Calculated properties

When MnCoAl5 (space group P4/mmm) (elements: Al and Co) is calculated with DFT (r2SCAN), the energy of the cheapest swap of Al and Co is 1.68 eV.